Simulation summary

Within r2SCAN+rVV10 with HSE06 band edges, Mo on Zr's site in ZrMo2O8 in C2/m is found to have a zero-phonon line for hole capture in charge state +1 of 2.55 eV, a relaxation energy for hole capture in charge state +1 of 0.60 eV, an average phonon energy for hole capture in charge state +1 of 106 meV, a Huang–Rhys factor (lower bound) for hole capture in the +1 charge state of 5.6, a classical barrier for nonradiative hole capture in charge state +1 of 1.58 eV and a peak photon energy emitted if hole capture by the +1 charge state is radiative of 1.95 eV. Within HSE06, the (1 0 0) face of Sr$_2$WO$_5$ (strontium tungsten oxide) in Pnma (outermost layer half a plane of O, subsurface Sr, from the bulk band edges) is found to have an ionization potential (IP) of 6.17 eV. The (1 1 0) face of Ba$_6$Fe$_8$S$_{15}$ (barium iron sulfide) in I4/m (outermost layer half a plane of Ba$_2$S, subsurface S, from the bulk band edges) was studied in r²SCAN, where its ionization potential (IP) equals 3.45 eV. Within r2SCAN with HSE06 band edges, interstitial H in Li4Ca2MgSi2N6 in C2/m (in the growth that favours it most) is found to have a formation energy at the VBM for charge state +1 of -0.81 eV and a formation energy at the VBM for charge state -1 of 5.11 eV. Within r²SCAN, the (10$\bar{1}$1) face of chromium germanium carbide MAX phase (outermost layer Ge, subsurface Cr and C and, on the other side, outermost layer Cr, subsurface C) is found to have a γ$_{avg}$ of 1.71 J/m^2 and a directionally averaged mean tensile surface stress f of 2.6 N/m. A sulfur-on-aluminum antisite defect in magnesium thioaluminate in R$\bar{3}$m was studied in HSE06, where its ε(2-/3-) − E$_v$ equals 2.11 eV and its E$_c$ − ε(2-/3-) equals 0.87 eV. The (1 0 1) face of marcasite lithium superoxide in Pnnm (outermost layer O, subsurface Li) was studied in r²SCAN, where its outward shift δz of outer O atoms with respect to mid-slab equals -0.02 Å. In the lab, Nb2O5 (monoclinic) shows a density of 4.6 g/cm³. In the lab, Nb2O5 (phase not stated) shows a cohesive energy of 6.79 eV per atom. diniobium pentoxide in C2 was studied in r²SCAN, where its energy above the hull (EAH) equals 354 meV per atom, its atomisation energy per atom equals 6.40 eV/atom and its mass density equals 5.55 g/cm^3. Within HSE06, a chlorine-for-oxygen substitution in zircon-type yttrium vanadate (remark: further charges may be stable) is found to have a zero-phonon line for hole capture in charge state 0 of 2.90 eV, a relaxation energy for hole capture in charge state 0 of 1.09 eV, an average phonon energy for hole capture in charge state 0 of 80 meV, a Huang–Rhys factor (lower bound) for hole capture in the 0 charge state of 13.5, a classical barrier for nonradiative hole capture in charge state 0 of 0.76 eV and a peak photon energy emitted if hole capture by the 0 charge state is radiative of 1.82 eV. The (01$\bar{1}$20) face of Mg$_4$ZnSe$_5$ (magnesium zinc selenide) in R3m (outermost layer Mg$_4$ZnSe$_5$, subsurface Mg$_4$ZnSe$_5$) was studied in r2SCAN+rVV10, where its γ$_{avg}$ equals 0.61 J/m^2 and its directionally averaged mean tensile surface stress f equals 0.2 N/m. A fluorine-for-oxygen substitution in Ba$_5$SrO$_6$ (barium strontium oxide) in C2/m (on the 8j site with fractional coordinates 0.24, 0.34, 0.74) was studied in r2SCAN with HSE06 band edges, where its ε(+/0) − E$_v$ equals 3.48 eV and its E$_c$ − ε(+/0) equals 0.00 eV. Within r2SCAN with HSE06 band edges, a beryllium vacancy defect in chalcopyrite BeGeN$_2$ is found to have an emission linewidth at 300 K for electron capture by the -1 charge state of 0.55 eV. Within HSE06, O on F's site in CaSnF6 in R-3 is found to have an ε(2+/+) − E$_v$ of 0.41 eV, an E$_c$ − ε(2+/+) of 7.73 eV, an ε(+/0) − E$_v$ of 2.01 eV, an E$_c$ − ε(+/0) of 6.13 eV, an ε(0/-) − E$_v$ of 5.08 eV and an E$_c$ − ε(0/-) of 3.07 eV. Within r2SCAN+U, Ni$_5$O$_4$(AsO$_4$)$_2$ in C2 is found to have a volume per atom of 10.6 Å3/atom. A sulfur-for-carbon substitution complexed with hydrogen at an interstitial site in 4H-carborundum was studied in HSE06 (remark: S_C–H_i(+3) is lower with its parts further apart; shallow levels aren't counted), where its highest stable charge state equals 3 e. Within r²SCAN, the (1 1 0) face of LaPtO$_3$ (lanthanum platinum oxide) in Pbcm (outermost layer 2 O, subsurface La) is found to have a surface energy of 0.90 J/m^2. Within r²SCAN, anti-ThCr2Si2-type Gd$_2$BiO$_2$ is found to have a NN Gd–O separation of 2.26 Å and a NN Gd–Bi separation of 3.58 Å. Within r2SCAN+rVV10, Mg$_2$SnSiAs$_4$ in I$\bar{4}$ is found to have a volume per atom of 25.2 Å3/atom. Within r2SCAN+rVV10, GeAsSe in C2/m is found to have an energy per unit area required to peel a layer from the bulk of 21.7 meV/Å^2, a per-atom exfoliation energy of 94 meV per atom, an ionisation energy of the monolayer of 4.91 eV and a χ (monolayer) of 4.06 eV. Within r2SCAN with HSE06 band edges, a nitrogen-for-phosphorus substitution in MoFe$_2$P$_{12}$ (molybdenum iron phosphide) in Pbcn (defect on 8d at 0.17, 0.02, 0.8, under the growth conditions where it forms most easily) is found to have a formation energy at the VBM for charge state 0 of 2.54 eV. N on S's site next to O on S's site in 2H-WS2 in P63/mmc was studied in r²SCAN, where its energy of the lowest-lying structure found with net charge -1 and pair distance 4.44 Å, referenced to the closest pair equals 0.09 eV and its energy of the lowest-lying structure found with net charge -1 and pair distance 4.74 Å, referenced to the closest pair equals 0.12 eV. The (02$\bar{2}$1) face of cupric hydrogen phosphate in R$\bar{3}$ (outermost layer O (out of CuO), subsurface H, 3 O, P, Cu (out of CuO), O, O, HPO, CuO, Cu, HPO, O, 2 O, 2 O, O, HPO, Cu, CuO, HPO, O, O and CuO, from the bulk band edges) was studied in r²SCAN, where its ionization potential (IP) equals 7.48 eV. Within r²SCAN, the (0 0 1) face of RhPdP (rhodium palladium phosphide) in Pnma (outermost layer Pd, subsurface P) is found to have a surface energy of 1.47 J/m^2. Within r2SCAN with HSE06 band edges, an antimony-on-oxygen antisite defect in La$_3$SbO$_3$ in C2/m (4i site, fractional coordinates 0.06, 0, 0.2, growth regime where this defect forms most readily) (remark: further charges may be stable) is found to have a formation energy at the VBM for charge state 0 of 2.31 eV and a formation energy at the VBM for charge state -1 of 2.32 eV. The (1 1 1) face of Heusler Ni$_2$TiGa in Fm$\bar{3}$m (outermost layer half a plane of Ga, subsurface Ni) was studied in r²SCAN, where its outward shift δz of outer Ga atoms with respect to mid-slab equals -0.18 Å. The (10$\bar{1}$2) face of CaPdTeO$_6$ in P$\bar{3}$1c (outermost layer 2 O, subsurface 2 O and PdTe, from the bulk band edges) was studied in HSE06, where its ionization potential (IP) equals 8.35 eV. Within HSE06, the (001) surface of La2Si3O9 in C2/m (ending in half a plane of O over 2 O and Si, from the bulk band edges) is found to have an ionization potential (IP) of 7.69 eV. Within HSE06, Bi on Si's site next to Te on Si's site in diamond cubic Si in Fd-3m is found to have a total spin moment for q = +3 of 0 μ_B, a total spin moment for q = +1 of 0 μ_B and a total spin moment for q = 0 of 1 μ_B. The (1 0 0) face of Sr$_2$Ga$_2$O$_5$ (strontium gallium oxide) in Pbca (outermost layer half a plane of Sr$_2$O$_2$, subsurface Ga, O, O, O, Ga, SrO, SrO, Ga, O, O, O, Ga, Sr$_2$O$_2$ and Ga) was studied in r²SCAN, where its surface energy equals 1.04 J/m^2. A neutral yttrium vacancy defect in YPd$_2$Si$_2$ (yttrium palladium silicide) in I4/mmm (Y-rich growth conditions) was studied in r²SCAN, where its E$_f$ equals 4.65 eV. Within HSE06, a nitrogen-for-oxygen substitution complexed with a silicon-for-aluminum substitution in rhombohedral lanthanum aluminium oxide is found to have a complex binding energy (positive if bound) for N$_\text{O}^{3+}$ + Si$_\text{Al}^{+}$ ⇌ (N$_\text{O}$-Si$_\text{Al}$)$^{4+}$ of 0.06 eV, a complex binding energy (positive if bound) for N$_\text{O}^{0}$ + Si$_\text{Al}^{+}$ ⇌ (N$_\text{O}$-Si$_\text{Al}$)$^{+}$ of 0.26 eV and a complex binding energy (positive if bound) for N$_\text{O}^{-}$ + Si$_\text{Al}^{+}$ ⇌ (N$_\text{O}$-Si$_\text{Al}$)$^{0}$ of 0.49 eV. Within r2SCAN+rVV10, a random alloy of Mo0.75Zr0.25S2 in R3m is found to have a volume per atom of 18.9 Å3/atom.